Relaxed structures from a DFT study of the etch step (*N)2SiF2 + HCl(g) + NH3(g) → (*N)SiClF2 + *NH + NH3(g) (HCl breaking the Si-N back bond, with NH3 as the proton's relay; once the site has reacted with 1 HF; the site also has a dative bond to *NH2) on β-Si3N4(0001) with 6.0 NH2 and 6.0 NH per nm²

They can include metastable forms, forms that only their symmetry keeps from distorting, and reference structures, such as a clean host or a free molecule. Many lattices were held, and may come from another functional. Learned potentials proposed many of the starting structures, and made any amorphous part.

A slab (1 Cl, 2 F, 48 H, 69 N and 45 Si atoms), relaxed in r2SCAN+rVV10 with the first 60 atoms held:
165
Lattice="13.1581 0 0 -6.5791 11.3953 0 0 0 25" pbc="T T F"
H 10.907 0.976 6
H 6.859 1.361 6
H 1.971 1.461 6
H 4.328 4.775 6
H 0.28 5.159 6
H 8.55 5.26 6
H -2.251 8.573 6
H 6.859 8.958 6
H 1.971 9.058 6
H 4.546 1.866 6.36
H -0.657 2.727 6.36
H 9.269 3.005 6.359
H -2.033 5.664 6.36
H 5.922 6.525 6.36
H 2.689 6.803 6.359
H 4.546 9.463 6.36
H -0.657 10.323 6.36
H -3.89 10.602 6.359
N 8.772 0 7.197
Si 10.487 0.212 7.197
Si 7.731 1.379 7.197
Si 1.52 2.207 7.197
N -0.203 2.392 7.197
N 4.609 2.426 7.197
N 8.752 2.779 7.197
N 2.193 3.798 7.197
Si 3.908 4.011 7.197
Si 1.152 5.177 7.197
Si 8.099 6.006 7.197
N -1.97 6.225 7.197
N 6.376 6.191 7.197
N 2.173 6.577 7.197
N -4.386 7.597 7.197
Si -2.672 7.809 7.197
Si 7.731 8.975 7.197
Si 1.52 9.804 7.197
N -0.203 9.989 7.197
N 4.609 10.023 7.197
N -4.406 10.375 7.197
N 4.386 0 8.649
N 10.985 1.02 8.649
N 1.97 1.372 8.649
N 6.783 1.406 8.649
Si 5.059 1.591 8.649
Si -1.152 2.42 8.649
Si 9.251 3.586 8.649
N -2.193 3.799 8.649
N 4.406 4.818 8.649
N 0.203 5.205 8.649
N 8.549 5.171 8.649
Si -1.52 5.389 8.649
Si 5.427 6.218 8.649
Si 2.672 7.384 8.649
N 4.386 7.597 8.649
N -2.173 8.617 8.649
N 1.97 8.969 8.649
N 6.782 9.003 8.649
Si 5.059 9.188 8.649
Si -1.152 10.017 8.649
Si -3.908 11.183 8.649
Si 10.493 0.191 10.092
Si 7.745 1.372 10.092
Si 1.512 2.188 10.142
N -0.217 2.398 10.085
N 4.625 2.42 10.093
N 8.767 2.779 10.095
N 2.194 3.783 10.129
Si 3.909 4.002 10.099
Si 1.164 5.172 10.097
Si 8.085 6.014 10.1
N -1.947 6.221 10.097
N 6.36 6.192 10.092
N 2.17 6.586 10.092
N -4.386 7.602 10.116
Si -2.666 7.804 10.102
Si 7.741 8.996 10.101
Si 1.5 9.796 10.101
N -0.222 9.993 10.096
N 4.62 10.009 10.096
N -4.398 10.4 10.104
N 2.202 11.382 10.117
N 6.814 1.367 11.538
Si 5.103 1.603 11.548
Si -1.199 2.426 11.487
Si 9.237 3.611 11.544
N 4.372 4.836 11.535
Si 5.409 6.21 11.549
N 6.786 9.014 11.546
N 10.989 1.005 11.554
N 1.896 1.368 11.627
N -2.199 3.814 11.627
N 0.227 5.161 11.559
N 8.535 5.179 11.551
Si -1.49 5.397 11.555
Si 2.659 7.387 11.557
N -2.173 8.609 11.552
N 1.941 8.961 11.555
Si 5.072 9.18 11.557
Si -1.176 10.019 11.556
Si -3.928 11.214 11.585
N 4.381 0.022 11.659
N 4.377 7.6 11.65
N -0.202 2.425 12.939
N 4.774 2.571 12.913
N 8.746 2.728 12.923
N 6.411 6.189 12.931
N -1.99 6.26 12.94
N 2.162 6.506 12.941
N -0.173 10.003 12.942
N 4.553 10.044 12.946
Si 10.445 0.207 12.999
Si 7.721 1.366 13.012
Si 3.93 4.044 13.012
Si 1.179 5.115 13.016
Si 8.106 6.004 13.018
Si -2.68 7.827 13.018
Si 7.709 8.919 13.009
Si 1.516 9.794 13.012
N -4.421 10.296 12.957
N 8.778 7.579 13.12
N 2.173 11.387 13.141
N 2.226 3.747 13.191
Si 1.639 2.121 13.255
H -0.385 3.299 13.471
H -3.595 10.158 13.548
H -0.695 1.748 13.578
H -2.364 5.627 13.646
H 2.921 6.47 13.625
H 6.084 6.87 13.62
H 4.081 9.404 13.59
H -0.535 10.64 13.65
H 4.538 1.951 13.679
H 9.073 3.167 13.776
F 2.882 1.223 13.933
N 11.104 0.99 14.405
N 0.141 4.973 14.387
N 4.298 4.959 14.429
N -2.294 8.731 14.431
N 6.715 8.8 14.398
N 2.103 8.982 14.418
N 6.796 1.32 14.473
N 8.623 5.205 14.473
H 5.949 9.435 14.547
H 5.258 5.2 14.628
H -0.502 5.72 14.606
H 1.791 8.034 14.579
H -1.316 8.887 14.629
H 6.262 2.136 14.735
H 10.601 1.758 14.832
F 0.999 1.932 14.842
H 7.994 4.492 14.826
H -4.766 10.82 14.904
H 11.444 0.367 15.125
H 0.555 4.563 15.214
H 8.772 5.886 15.221
H 7.316 0.958 15.263
H 3.793 4.689 15.261
H -2.803 8.419 15.263
H 7.153 8.454 15.253
H 2.078 9.527 15.271
N -4.557 10.882 15.915
H -3.658 11.351 15.988
H 1.317 0.083 16.339
H -4.519 9.891 16.346
Cl -4.421 8.053 16.908

A slab (1 Cl, 2 F, 48 H, 69 N and 45 Si atoms), relaxed in r2SCAN+rVV10 with the first 60 atoms held:
165
Lattice="13.1581 0 0 -6.5791 11.3953 0 0 0 25" pbc="T T F"
H 10.907 0.976 6
H 6.859 1.361 6
H 1.971 1.461 6
H 4.328 4.775 6
H 0.28 5.159 6
H 8.55 5.26 6
H -2.251 8.573 6
H 6.859 8.958 6
H 1.971 9.058 6
H 4.546 1.866 6.36
H -0.657 2.727 6.36
H 9.269 3.005 6.359
H -2.033 5.664 6.36
H 5.922 6.525 6.36
H 2.689 6.803 6.359
H 4.546 9.463 6.36
H -0.657 10.323 6.36
H -3.89 10.602 6.359
N 8.772 0 7.197
Si 10.487 0.212 7.197
Si 7.731 1.379 7.197
Si 1.52 2.207 7.197
N -0.203 2.392 7.197
N 4.609 2.426 7.197
N 8.752 2.779 7.197
N 2.193 3.798 7.197
Si 3.908 4.011 7.197
Si 1.152 5.177 7.197
Si 8.099 6.006 7.197
N -1.97 6.225 7.197
N 6.376 6.191 7.197
N 2.173 6.577 7.197
N -4.386 7.597 7.197
Si -2.672 7.809 7.197
Si 7.731 8.975 7.197
Si 1.52 9.804 7.197
N -0.203 9.989 7.197
N 4.609 10.023 7.197
N -4.406 10.375 7.197
N 4.386 0 8.649
N 10.985 1.02 8.649
N 1.97 1.372 8.649
N 6.783 1.406 8.649
Si 5.059 1.591 8.649
Si -1.152 2.42 8.649
Si 9.251 3.586 8.649
N -2.193 3.799 8.649
N 4.406 4.818 8.649
N 0.203 5.205 8.649
N 8.549 5.171 8.649
Si -1.52 5.389 8.649
Si 5.427 6.218 8.649
Si 2.672 7.384 8.649
N 4.386 7.597 8.649
N -2.173 8.617 8.649
N 1.97 8.969 8.649
N 6.782 9.003 8.649
Si 5.059 9.188 8.649
Si -1.152 10.017 8.649
Si -3.908 11.183 8.649
N 8.788 0.01 10.134
Si 10.507 0.21 10.111
Si 7.734 1.388 10.104
Si 1.511 2.208 10.109
N -0.22 2.41 10.127
N 4.6 2.41 10.09
N 8.765 2.785 10.096
N 2.189 3.792 10.148
Si 3.908 4.002 10.111
Si 1.157 5.186 10.108
Si 8.068 5.993 10.106
N -1.964 6.229 10.076
N 6.342 6.165 10.105
N 2.179 6.588 10.089
N 8.756 7.576 10.118
Si -2.687 7.806 10.096
Si 7.736 8.966 10.095
Si 1.517 9.811 10.099
N -0.208 9.992 10.091
N 4.624 10.021 10.096
N -4.358 10.325 10.066
N 1.875 1.254 11.505
Si 9.231 3.612 11.549
Si -1.514 5.42 11.53
Si 2.679 7.409 11.539
N -2.203 8.613 11.544
N 1.971 8.981 11.543
N 6.793 9.034 11.549
Si -1.165 9.993 11.541
Si -3.869 11.133 11.519
N 4.396 0 11.618
N 11.034 1.013 11.597
N 6.789 1.415 11.551
Si 5.073 1.593 11.551
Si -1.184 2.469 11.566
N -2.21 3.836 11.611
N 4.352 4.797 11.583
N 0.206 5.22 11.559
N 8.515 5.174 11.561
Si 5.394 6.183 11.574
N 4.393 7.599 11.634
Si 5.076 9.182 11.553
H 0.976 1.041 11.93
N 4.506 2.451 12.902
N 8.769 2.705 12.915
N 6.409 6.205 12.945
N -2.056 6.267 12.893
N 2.206 6.537 12.916
N -0.17 9.964 12.915
N 4.534 10.041 12.939
N -4.403 10.307 12.923
Si 10.418 0.202 13.013
Si 7.703 1.369 13.036
Si 1.117 5.242 13.045
Si 8.103 6.016 13.024
Si -2.697 7.838 13.03
Si 7.703 8.935 13.025
Si 1.511 9.785 13.012
Si 3.815 4.006 13.059
N 8.763 7.599 13.134
N 2.147 11.382 13.126
N -0.326 2.598 13.171
N 2.083 3.839 13.34
H -0.592 3.544 13.496
H 4.211 1.821 13.639
H -2.378 5.631 13.619
H 2.959 6.473 13.604
H 6.076 6.867 13.65
H 4.074 9.394 13.585
H -3.747 10.362 13.707
H 1.246 0.103 13.77
H -0.938 2.002 13.77
H 9.062 3.154 13.774
H -0.72 10.06 13.762
Si 1.438 2.53 14.277
N 4.32 4.913 14.434
N 0.05 5.354 14.38
H -0.589 6.132 14.422
N 6.703 8.87 14.412
N 2.075 8.986 14.429
H 5.939 9.531 14.439
N 0.977 0.769 14.532
N 11.006 0.927 14.502
N 6.862 1.512 14.513
H 5.304 5.114 14.541
N 8.627 5.177 14.452
N -2.188 8.607 14.461
H 6.081 2.152 14.567
H 1.817 8.021 14.582
H -0.027 0.673 14.695
H 8.002 4.463 14.809
H -1.266 8.453 14.841
H 10.417 1.663 14.881
F 2.876 2.164 15.004
H 6.686 0.694 15.077
H 11.082 0.222 15.231
H 8.849 5.813 15.211
H -2.841 8.955 15.171
H 3.913 4.596 15.306
H 0.372 5.054 15.288
H 7.26 8.952 15.268
H 2.04 9.524 15.285
H 1.483 0.329 15.351
F 0.648 3.06 15.58
Cl -4.197 10.198 16.391

A slab (1 Cl, 2 F, 48 H, 69 N and 45 Si atoms), relaxed in r2SCAN+rVV10 with the first 60 atoms held:
165
Lattice="13.1581 0 0 -6.5791 11.3953 0 0 0 25" pbc="T T F"
H 10.907 0.976 6
H 6.859 1.361 6
H 1.971 1.461 6
H 4.328 4.775 6
H 0.28 5.159 6
H 8.55 5.26 6
H -2.251 8.573 6
H 6.859 8.958 6
H 1.971 9.058 6
H 4.546 1.866 6.36
H -0.657 2.727 6.36
H 9.269 3.005 6.359
H -2.033 5.664 6.36
H 5.922 6.525 6.36
H 2.689 6.803 6.359
H 4.546 9.463 6.36
H -0.657 10.323 6.36
H -3.89 10.602 6.359
N 8.772 0 7.197
Si 10.487 0.212 7.197
Si 7.731 1.379 7.197
Si 1.52 2.207 7.197
N -0.203 2.392 7.197
N 4.609 2.426 7.197
N 8.752 2.779 7.197
N 2.193 3.798 7.197
Si 3.908 4.011 7.197
Si 1.152 5.177 7.197
Si 8.099 6.006 7.197
N -1.97 6.225 7.197
N 6.376 6.191 7.197
N 2.173 6.577 7.197
N -4.386 7.597 7.197
Si -2.672 7.809 7.197
Si 7.731 8.975 7.197
Si 1.52 9.804 7.197
N -0.203 9.989 7.197
N 4.609 10.023 7.197
N -4.406 10.375 7.197
N 4.386 0 8.649
N 10.985 1.02 8.649
N 1.97 1.372 8.649
N 6.783 1.406 8.649
Si 5.059 1.591 8.649
Si -1.152 2.42 8.649
Si 9.251 3.586 8.649
N -2.193 3.799 8.649
N 4.406 4.818 8.649
N 0.203 5.205 8.649
N 8.549 5.171 8.649
Si -1.52 5.389 8.649
Si 5.427 6.218 8.649
Si 2.672 7.384 8.649
N 4.386 7.597 8.649
N -2.173 8.617 8.649
N 1.97 8.969 8.649
N 6.782 9.003 8.649
Si 5.059 9.188 8.649
Si -1.152 10.017 8.649
Si -3.908 11.183 8.649
N 8.791 0.001 10.13
Si 10.508 0.204 10.106
Si 7.739 1.382 10.105
Si 1.516 2.218 10.076
N -0.214 2.4 10.117
N 4.632 2.425 10.094
N 8.778 2.781 10.103
N 2.19 3.801 10.128
Si 3.911 4.002 10.106
Si 1.161 5.188 10.102
Si 8.08 5.997 10.108
N -1.963 6.215 10.087
N 6.352 6.17 10.101
N 2.174 6.592 10.09
N 8.764 7.586 10.131
Si -2.675 7.801 10.1
Si 7.735 8.978 10.103
Si 1.508 9.806 10.1
N -0.217 9.989 10.095
N 4.628 10.016 10.101
N -4.396 10.368 10.086
N 2.01 1.347 11.432
N 6.8 1.39 11.55
Si -1.503 5.402 11.543
Si 2.673 7.398 11.547
N -2.186 8.607 11.549
N 1.948 8.963 11.547
Si -3.898 11.176 11.543
N 11.038 1.004 11.592
Si 5.086 1.599 11.561
Si -1.14 2.424 11.569
Si 9.253 3.596 11.562
N 4.33 4.825 11.563
N 0.217 5.202 11.56
N 8.542 5.171 11.564
Si 5.389 6.188 11.553
N 4.388 7.602 11.641
N 6.793 9.012 11.56
Si 5.081 9.181 11.56
Si -1.17 10.006 11.559
N 4.396 0.003 11.658
N -2.171 3.801 11.661
H 2.472 1.991 12.063
N 4.616 2.518 12.909
N 8.762 2.704 12.932
N 6.412 6.19 12.92
N -2.063 6.267 12.894
N 2.2 6.529 12.931
N -4.446 10.335 12.925
Si 10.414 0.195 12.998
Si 7.695 1.366 13.04
Si 1.143 5.205 13.037
Si 8.103 6.011 13.022
Si -2.702 7.846 13.025
Si 7.717 8.96 13.033
Si 1.509 9.783 13.005
N -0.181 9.971 12.951
N 4.545 10.036 12.959
Si 3.849 4.032 13.059
N 2.151 11.376 13.106
N -0.274 2.49 13.237
N 8.757 7.595 13.182
N 2.112 3.793 13.294
H -0.574 3.432 13.575
H -2.33 5.636 13.642
H 2.964 6.447 13.611
H 4.016 9.396 13.563
H -0.518 10.657 13.629
H 6 6.745 13.664
H -3.817 10.48 13.709
H -0.915 1.86 13.801
H 4.495 1.973 13.764
H 8.972 3.219 13.782
F 2.553 1.391 13.996
Si 1.369 2.453 14.162
N 4.303 4.961 14.441
N 0.045 5.265 14.366
H -0.537 6.091 14.41
N 2.124 8.987 14.411
N 10.951 0.977 14.481
N 6.811 1.284 14.484
H 5.308 5.05 14.532
N 8.558 5.157 14.469
N -2.248 8.652 14.457
N 6.788 9.002 14.482
H 5.844 9.356 14.467
H 1.856 8.022 14.556
H -1.311 8.969 14.644
H -5.965 11.343 14.745
H 10.293 1.677 14.809
H 7.871 4.513 14.85
H 6.059 1.853 14.879
H 11.031 0.277 15.213
H 7.201 0.709 15.217
N 0.683 0.84 15.243
H 8.883 5.76 15.214
H 6.931 8.289 15.181
H 3.992 4.446 15.273
H 0.452 5.045 15.265
H -2.847 8.637 15.266
H 2.036 9.518 15.269
F 1.099 3.165 15.588
H -0.171 1.002 15.762
H 1.449 0.749 15.913
Cl 4.301 2.227 16.276

A slab (1 Cl, 2 F, 48 H, 69 N and 45 Si atoms), relaxed in r2SCAN+rVV10 with the first 60 atoms held:
165
Lattice="13.1581 0 0 -6.5791 11.3953 0 0 0 25" pbc="T T F"
H 10.907 0.976 6
H 6.859 1.361 6
H 1.971 1.461 6
H 4.328 4.775 6
H 0.28 5.159 6
H 8.55 5.26 6
H -2.251 8.573 6
H 6.859 8.958 6
H 1.971 9.058 6
H 4.546 1.866 6.36
H -0.657 2.727 6.36
H 9.269 3.005 6.359
H -2.033 5.664 6.36
H 5.922 6.525 6.36
H 2.689 6.803 6.359
H 4.546 9.463 6.36
H -0.657 10.323 6.36
H -3.89 10.602 6.359
N 8.772 0 7.197
Si 10.487 0.212 7.197
Si 7.731 1.379 7.197
Si 1.52 2.207 7.197
N -0.203 2.392 7.197
N 4.609 2.426 7.197
N 8.752 2.779 7.197
N 2.193 3.798 7.197
Si 3.908 4.011 7.197
Si 1.152 5.177 7.197
Si 8.099 6.006 7.197
N -1.97 6.225 7.197
N 6.376 6.191 7.197
N 2.173 6.577 7.197
N -4.386 7.597 7.197
Si -2.672 7.809 7.197
Si 7.731 8.975 7.197
Si 1.52 9.804 7.197
N -0.203 9.989 7.197
N 4.609 10.023 7.197
N -4.406 10.375 7.197
N 4.386 0 8.649
N 10.985 1.02 8.649
N 1.97 1.372 8.649
N 6.783 1.406 8.649
Si 5.059 1.591 8.649
Si -1.152 2.42 8.649
Si 9.251 3.586 8.649
N -2.193 3.799 8.649
N 4.406 4.818 8.649
N 0.203 5.205 8.649
N 8.549 5.171 8.649
Si -1.52 5.389 8.649
Si 5.427 6.218 8.649
Si 2.672 7.384 8.649
N 4.386 7.597 8.649
N -2.173 8.617 8.649
N 1.97 8.969 8.649
N 6.782 9.003 8.649
Si 5.059 9.188 8.649
Si -1.152 10.017 8.649
Si -3.908 11.183 8.649
Si 10.488 0.2 10.098
Si 7.737 1.385 10.098
Si 1.504 2.215 10.091
N -0.216 2.393 10.08
N 4.632 2.425 10.088
N 8.755 2.79 10.097
Si 3.918 4.005 10.123
Si 1.153 5.193 10.13
Si 8.086 6.005 10.102
N -1.945 6.226 10.097
N 6.355 6.173 10.102
N 2.186 6.588 10.092
N 8.769 7.596 10.123
Si -2.665 7.804 10.098
Si 7.74 8.987 10.1
Si 1.512 9.799 10.099
N -0.21 9.981 10.089
N 4.62 10.013 10.096
N -4.387 10.376 10.093
N 2.192 11.39 10.123
N 2.195 3.802 10.184
N 10.972 1.021 11.548
N 2.011 1.341 11.465
N 6.798 1.392 11.548
Si 5.088 1.588 11.537
Si -1.191 2.44 11.512
Si 2.69 7.391 11.547
N -2.184 8.63 11.542
Si -3.871 11.182 11.538
Si 9.246 3.61 11.552
N -2.202 3.817 11.58
N 4.386 4.799 11.603
N 0.237 5.223 11.612
N 8.556 5.197 11.557
Si -1.5 5.391 11.56
Si 5.423 6.199 11.575
N 4.408 7.604 11.649
N 1.963 8.961 11.552
N 6.808 9.063 11.564
Si 5.084 9.197 11.561
Si -1.141 10.003 11.551
N -2.162 11.39 11.65
H 2.373 1.987 12.165
H 0.526 1.821 12.848
N 4.502 2.448 12.885
N -0.179 2.544 12.859
N 8.758 2.741 12.94
N -2.071 6.242 12.925
N 6.468 6.255 12.931
N 2.248 6.475 12.914
N -0.143 10.001 12.941
N 4.562 10.06 12.947
Si 10.481 0.243 13.012
Si 7.734 1.383 13.013
Si 8.163 6.061 13.005
Si -2.661 7.832 13.003
Si 7.739 9.013 13.023
Si 1.555 9.809 13.006
N -4.388 10.407 12.994
Si 3.922 4.04 13.118
Si 1.144 5.176 13.12
N -4.364 7.662 13.135
N 8.771 0.01 13.153
N 2.215 3.862 13.643
H 3.017 6.438 13.585
H 6.124 6.946 13.599
H 4.098 9.424 13.6
H -3.581 10.239 13.604
H -0.475 10.703 13.604
H 4.298 1.822 13.655
H -0.654 2.579 13.747
H 8.702 3.394 13.732
H -1.515 5.923 13.734
H 1.663 0.5 14.173
N 6.731 1.339 14.417
N 4.555 4.929 14.433
H 5.536 5.16 14.439
N 8.562 5.157 14.441
N -2.204 8.708 14.419
N 6.742 8.918 14.425
N 2.146 8.979 14.402
N 11.112 0.986 14.472
N 0.119 5.619 14.455
H 1.961 7.99 14.498
H -1.233 8.959 14.539
H 10.696 1.898 14.65
H 6.099 2.109 14.595
H 0.168 6.615 14.638
H 6.018 9.61 14.553
H 0.243 1.056 14.838
H 9.469 5.355 14.844
N 1.268 1.109 14.922
Si 1.929 2.956 15.099
H 7.856 5.163 15.167
H 10.848 0.406 15.267
H 7.213 1.075 15.267
F 3.369 2.164 15.309
H 0.188 5.105 15.319
H -2.622 8.377 15.279
H 7.205 8.668 15.288
H 2.049 9.466 15.283
H 4.167 4.762 15.353
F 0.343 3.212 15.495
H 1.523 0.638 15.79
Cl 2.417 4.108 16.872

A slab (1 Cl, 2 F, 48 H, 69 N and 45 Si atoms), relaxed in r2SCAN+rVV10 with the first 60 atoms held:
165
Lattice="13.1581 0 0 -6.5791 11.3953 0 0 0 25" pbc="T T F"
H 10.907 0.976 6
H 6.859 1.361 6
H 1.971 1.461 6
H 4.328 4.775 6
H 0.28 5.159 6
H 8.55 5.26 6
H -2.251 8.573 6
H 6.859 8.958 6
H 1.971 9.058 6
H 4.546 1.866 6.36
H -0.657 2.727 6.36
H 9.269 3.005 6.359
H -2.033 5.664 6.36
H 5.922 6.525 6.36
H 2.689 6.803 6.359
H 4.546 9.463 6.36
H -0.657 10.323 6.36
H -3.89 10.602 6.359
N 8.772 0 7.197
Si 10.487 0.212 7.197
Si 7.731 1.379 7.197
Si 1.52 2.207 7.197
N -0.203 2.392 7.197
N 4.609 2.426 7.197
N 8.752 2.779 7.197
N 2.193 3.798 7.197
Si 3.908 4.011 7.197
Si 1.152 5.177 7.197
Si 8.099 6.006 7.197
N -1.97 6.225 7.197
N 6.376 6.191 7.197
N 2.173 6.577 7.197
N -4.386 7.597 7.197
Si -2.672 7.809 7.197
Si 7.731 8.975 7.197
Si 1.52 9.804 7.197
N -0.203 9.989 7.197
N 4.609 10.023 7.197
N -4.406 10.375 7.197
N 4.386 0 8.649
N 10.985 1.02 8.649
N 1.97 1.372 8.649
N 6.783 1.406 8.649
Si 5.059 1.591 8.649
Si -1.152 2.42 8.649
Si 9.251 3.586 8.649
N -2.193 3.799 8.649
N 4.406 4.818 8.649
N 0.203 5.205 8.649
N 8.549 5.171 8.649
Si -1.52 5.389 8.649
Si 5.427 6.218 8.649
Si 2.672 7.384 8.649
N 4.386 7.597 8.649
N -2.173 8.617 8.649
N 1.97 8.969 8.649
N 6.782 9.003 8.649
Si 5.059 9.188 8.649
Si -1.152 10.017 8.649
Si -3.908 11.183 8.649
Si 10.492 0.206 10.103
Si 7.738 1.385 10.098
Si 1.509 2.214 10.09
N -0.213 2.392 10.09
N 4.633 2.423 10.091
N 8.754 2.79 10.096
Si 3.925 4.004 10.122
Si 1.155 5.186 10.122
Si 8.085 6.006 10.102
N -1.947 6.224 10.096
N 6.354 6.181 10.1
N 2.181 6.589 10.1
N 8.766 7.596 10.122
Si -2.668 7.802 10.095
Si 7.734 8.984 10.1
Si 1.515 9.802 10.1
N -0.206 9.982 10.085
N 4.617 10.013 10.099
N -4.396 10.374 10.085
N 2.196 11.393 10.123
N 2.202 3.8 10.181
N 2.03 1.346 11.464
N 6.796 1.393 11.547
Si 5.087 1.57 11.531
Si -1.178 2.444 11.535
N -2.19 8.636 11.53
Si -1.143 9.997 11.541
Si -3.869 11.173 11.525
N 10.971 1.026 11.557
Si 9.249 3.607 11.551
N -2.202 3.816 11.58
N 4.404 4.796 11.603
N 0.234 5.178 11.593
N 8.559 5.197 11.556
Si -1.505 5.391 11.562
Si 5.42 6.211 11.571
Si 2.663 7.392 11.567
N 1.956 8.969 11.558
N 6.798 9.059 11.563
Si 5.073 9.2 11.57
N -2.163 11.379 11.63
N 4.387 7.603 11.67
H 2.484 1.983 12.121
H 0.634 1.952 12.771
N 4.477 2.407 12.88
N -0.186 2.533 12.924
N 8.758 2.739 12.939
N -2.038 6.262 12.927
N 6.477 6.292 12.916
N 2.172 6.495 12.945
N -0.157 9.997 12.937
Si 10.455 0.246 13.015
Si 7.723 1.389 13.016
Si 8.168 6.064 13.003
Si -2.656 7.839 12.995
Si 7.744 9.011 13.015
Si 1.536 9.809 13.015
N 4.558 10.07 12.959
N -4.376 10.389 12.97
Si 3.99 4.027 13.124
Si 1.137 5.129 13.093
N -4.357 7.66 13.128
N 8.75 0.01 13.15
N 2.293 3.9 13.639
H 2.917 6.495 13.64
H 6.157 7.013 13.568
H 4.09 9.431 13.608
H -3.576 10.227 13.59
H -0.519 10.661 13.62
H 4.426 1.817 13.704
H -0.709 2.153 13.716
H 8.705 3.398 13.727
H -1.366 6.066 13.697
H 1.964 0.756 13.997
H 5.659 5.21 14.255
N 6.722 1.383 14.425
N 4.799 4.718 14.443
N 8.551 5.156 14.437
N 0.021 5.349 14.407
N -2.21 8.717 14.417
N 6.747 8.907 14.418
N 2.12 8.986 14.418
N 11.055 1.032 14.46
H 6.028 9.604 14.545
H 6.199 2.225 14.645
H 1.819 8.033 14.571
H -1.223 8.882 14.564
H 10.491 1.83 14.739
H -0.47 4.496 14.651
H 0.606 1.152 14.795
N 1.618 1.282 14.812
H 9.44 5.377 14.867
H 7.823 5.105 15.138
H 11.089 0.392 15.247
Si 2.067 3.216 15.21
H 7.195 1.052 15.257
H 4.311 5.018 15.276
H 0.485 5.671 15.253
H -2.643 8.353 15.258
H 7.219 8.672 15.281
H 2.083 9.516 15.279
H 1.959 0.761 15.619
F 3.411 2.558 15.821
F 0.63 3.114 15.95
Cl 2.429 5.043 16.505

A slab (1 Cl, 2 F, 48 H, 69 N and 45 Si atoms), relaxed in r2SCAN+rVV10 with the first 60 atoms held:
165
Lattice="13.1581 0 0 -6.5791 11.3953 0 0 0 25" pbc="T T F"
H 10.907 0.976 6
H 6.859 1.361 6
H 1.971 1.461 6
H 4.328 4.775 6
H 0.28 5.159 6
H 8.55 5.26 6
H -2.251 8.573 6
H 6.859 8.958 6
H 1.971 9.058 6
H 4.546 1.866 6.36
H -0.657 2.727 6.36
H 9.269 3.005 6.359
H -2.033 5.664 6.36
H 5.922 6.525 6.36
H 2.689 6.803 6.359
H 4.546 9.463 6.36
H -0.657 10.323 6.36
H -3.89 10.602 6.359
N 8.772 0 7.197
Si 10.487 0.212 7.197
Si 7.731 1.379 7.197
Si 1.52 2.207 7.197
N -0.203 2.392 7.197
N 4.609 2.426 7.197
N 8.752 2.779 7.197
N 2.193 3.798 7.197
Si 3.908 4.011 7.197
Si 1.152 5.177 7.197
Si 8.099 6.006 7.197
N -1.97 6.225 7.197
N 6.376 6.191 7.197
N 2.173 6.577 7.197
N -4.386 7.597 7.197
Si -2.672 7.809 7.197
Si 7.731 8.975 7.197
Si 1.52 9.804 7.197
N -0.203 9.989 7.197
N 4.609 10.023 7.197
N -4.406 10.375 7.197
N 4.386 0 8.649
N 10.985 1.02 8.649
N 1.97 1.372 8.649
N 6.783 1.406 8.649
Si 5.059 1.591 8.649
Si -1.152 2.42 8.649
Si 9.251 3.586 8.649
N -2.193 3.799 8.649
N 4.406 4.818 8.649
N 0.203 5.205 8.649
N 8.549 5.171 8.649
Si -1.52 5.389 8.649
Si 5.427 6.218 8.649
Si 2.672 7.384 8.649
N 4.386 7.597 8.649
N -2.173 8.617 8.649
N 1.97 8.969 8.649
N 6.782 9.003 8.649
Si 5.059 9.188 8.649
Si -1.152 10.017 8.649
Si -3.908 11.183 8.649
N 8.776 0.006 10.122
Si 10.496 0.211 10.107
Si 7.733 1.389 10.098
Si 1.508 2.208 10.097
N -0.211 2.399 10.092
N 4.628 2.422 10.088
N 8.756 2.787 10.095
Si 3.921 4.002 10.12
Si 1.157 5.186 10.119
Si 8.088 6.001 10.103
N -1.949 6.219 10.095
N 6.355 6.179 10.101
N 2.184 6.589 10.1
N 8.768 7.591 10.12
Si -2.667 7.8 10.094
Si 7.736 8.98 10.096
Si 1.514 9.813 10.094
N -0.208 9.985 10.086
N 4.616 10.014 10.1
N -4.396 10.369 10.081
N 2.2 3.8 10.19
N 2.002 1.326 11.465
N 6.78 1.398 11.542
Si 5.067 1.561 11.529
N -2.183 8.622 11.531
N 1.962 8.983 11.547
Si -1.149 9.994 11.543
Si -3.888 11.164 11.532
N 10.988 1.026 11.563
Si -1.15 2.438 11.556
Si 9.259 3.595 11.551
N -2.192 3.804 11.586
N 4.403 4.8 11.6
N 0.235 5.194 11.591
N 8.565 5.183 11.552
Si -1.509 5.383 11.557
Si 5.424 6.215 11.571
Si 2.663 7.41 11.555
N 6.794 9.034 11.553
Si 5.074 9.203 11.571
N -2.176 11.371 11.635
N 4.386 7.605 11.677
H 2.338 1.936 12.207
N 4.451 2.401 12.879
N 8.751 2.732 12.937
N -2.047 6.248 12.923
N 6.477 6.262 12.919
N 2.14 6.549 12.943
N -0.159 9.989 12.937
N -4.382 10.329 12.94
Si 10.455 0.254 13.02
Si 7.712 1.384 13.007
H 0.606 1.967 13.028
N -0.187 2.595 12.968
Si 8.169 6.04 13
Si -2.659 7.829 12.995
Si 7.739 8.968 13.002
Si 1.537 9.817 13.004
N 4.57 10.081 12.962
N 8.749 0.015 13.126
Si 4.008 4.023 13.111
Si 1.128 5.17 13.085
N -4.357 7.629 13.125
H 4.207 1.783 13.647
H 6.146 6.943 13.607
H 4.124 9.442 13.624
H -3.609 10.242 13.603
H -0.509 10.665 13.617
H 8.679 3.391 13.724
N 2.331 4.005 13.694
H -1.392 6.035 13.696
H 2.868 6.587 13.651
H -0.773 2.365 13.771
H 5.821 4.857 14.241
H 1.393 0.122 14.264
N 6.714 1.352 14.414
N 8.56 5.132 14.437
N 0.047 5.391 14.429
N -2.209 8.696 14.418
N 6.741 8.867 14.413
N 2.126 9.021 14.425
N 10.996 1.049 14.477
N 4.866 4.608 14.471
H 6.07 9.613 14.537
H 6.098 2.134 14.603
H 1.779 8.095 14.631
H -1.229 8.896 14.562
H 10.341 1.745 14.817
H -0.382 4.557 14.805
H 9.494 5.308 14.788
N 1.312 0.86 14.964
H 4.475 5.335 15.054
H 11.198 0.4 15.229
H 0.328 0.992 15.175
H 7.895 5.217 15.197
H 0.404 5.954 15.19
H 7.196 1.076 15.26
Si 2.191 3.634 15.345
H -2.65 8.361 15.265
H 7.263 8.708 15.266
H 2.115 9.601 15.254
H 1.765 0.533 15.811
F 3.271 2.607 15.876
F 0.785 3.224 15.962
Cl 2.558 5.319 16.553
